Calculated properties

Formula & Space group & Functional & Result & observed \\
\hline
Mo$_2$W$_3$Nb$_2$ & R-3m & PBEsol + spin-orbit coupling & ρ$_a$(300 K) 5.3 micro-ohm cm; resistivity ρ$_c$ at T = 300 K 6.2 micro-ohm cm & - \\
Ta4Nb4Ru & I4/mmm & r²SCAN & ρ$_a$(300 K) 35 micro-ohm cm; resistivity ρ$_c$ at T = 300 K 16 micro-ohm cm & - \\
InPd$_2$Y$_2$ & P4/mbm & r²SCAN & ρ$_a$(300 K) 44 micro-ohm cm; resistivity ρ$_c$ at T = 300 K 31 micro-ohm cm & - \\
RhMgB & P6$_2$22 & r²SCAN & ρ$_a$(300 K) 110 micro-ohm cm; resistivity ρ$_c$ at T = 300 K 160 micro-ohm cm & - \\
AuNiHf & I4mm & PBEsol + spin-orbit coupling & ρ$_a$(300 K) 13 micro-ohm cm; resistivity ρ$_c$ at T = 300 K 19 micro-ohm cm & - \\
W2C & P-31m & r²SCAN & ρ$_a$(300 K) 47 micro-ohm cm; resistivity ρ$_c$ at T = 300 K 45 micro-ohm cm & W2C (phase not stated): resistivity = 80 μΩ cm; W2C (β): resistivity = 81 μΩ cm (293 K) \\
dicobalt boride (Co$_2$B) & Fddd & PBEsol & ρ$_a$(300 K) 26 micro-ohm cm; ρ$_b$(300 K) 22 micro-ohm cm; resistivity ρ$_c$ at T = 300 K 37 micro-ohm cm & Co2B (I4/mcm): resistivity = 33 μΩ cm (298 K) \\
Nb$_3$SiC & Cmcm & r²SCAN & ρ$_a$(300 K) 62 micro-ohm cm; ρ$_b$(300 K) 52 micro-ohm cm; resistivity ρ$_c$ at T = 300 K 25 micro-ohm cm & - \\
Rh$_2$YGe$_2$ & I4/mmm & r²SCAN & ρ$_a$(300 K) 39 micro-ohm cm; resistivity ρ$_c$ at T = 300 K 16 micro-ohm cm & - \\
AlMgSi & Pnma & r²SCAN & ρ$_a$(300 K) 36 micro-ohm cm; ρ$_b$(300 K) 8.1 micro-ohm cm; resistivity ρ$_c$ at T = 300 K 11 micro-ohm cm & - \\
TaZrC$_2$ & R-3m & r²SCAN & ρ$_a$(300 K) 18 micro-ohm cm; resistivity ρ$_c$ at T = 300 K 16 micro-ohm cm & - \\
PtCaSi$_3$ & I4mm & r²SCAN & ρ$_a$(300 K) 22 micro-ohm cm; resistivity ρ$_c$ at T = 300 K 28 micro-ohm cm & - \\
Ta$_3$C$_2$ & R-3m & PBEsol + spin-orbit coupling & ρ$_a$(300 K) 19 micro-ohm cm; resistivity ρ$_c$ at T = 300 K 9.3 micro-ohm cm & - \\
Y2Ga6Al & P-3m1 & r²SCAN & ρ$_a$(300 K) 20 micro-ohm cm; resistivity ρ$_c$ at T = 300 K 31 micro-ohm cm & - \\
Al$_2$Zr$_5$C$_3$ & R-3m & r²SCAN & ρ$_a$(300 K) 21 micro-ohm cm; resistivity ρ$_c$ at T = 300 K 160 micro-ohm cm & - \\
L10 MnGa & P4/mmm & PBEsol & ρ$_a$(300 K) 20 micro-ohm cm; resistivity ρ$_c$ at T = 300 K 19 micro-ohm cm & - \\
CrB-type ZrAl & Cmcm & r²SCAN & ρ$_a$(300 K) 18 micro-ohm cm; ρ$_b$(300 K) 46 micro-ohm cm; resistivity ρ$_c$ at T = 300 K 40 micro-ohm cm & resistivity = 105 μΩ cm (293 K) \\
eta-Sn$_4$Au & Ccce & PBEsol + spin-orbit coupling & ρ$_a$(300 K) 28 micro-ohm cm; ρ$_b$(300 K) 32 micro-ohm cm; resistivity ρ$_c$ at T = 300 K 32 micro-ohm cm & - \\
Al$_2$GaC & P6$_3$/mmc & r²SCAN & ρ$_a$(300 K) 14 micro-ohm cm; resistivity ρ$_c$ at T = 300 K 61 micro-ohm cm & - \\
CaCu4P2 & P42/mnm & r²SCAN & ρ$_a$(300 K) 25 micro-ohm cm; resistivity ρ$_c$ at T = 300 K 11 micro-ohm cm & - \\
Pt$_3$CaP & P4/nmm & r²SCAN & ρ$_a$(300 K) 87 micro-ohm cm; resistivity ρ$_c$ at T = 300 K 55 micro-ohm cm & - \\
ErCuSb2 & P4/nmm & r²SCAN & ρ$_a$(300 K) 14 micro-ohm cm; resistivity ρ$_c$ at T = 300 K 92 micro-ohm cm & - \\
Mg$_2$LaSb$_2$ & P-3m1 & r²SCAN & ρ$_a$(300 K) 44 micro-ohm cm; resistivity ρ$_c$ at T = 300 K 550 micro-ohm cm & - \\
Hf3Cu4Ge2 & P-62m & PBEsol + spin-orbit coupling & ρ$_a$(300 K) 64 micro-ohm cm; resistivity ρ$_c$ at T = 300 K 68 micro-ohm cm & - \\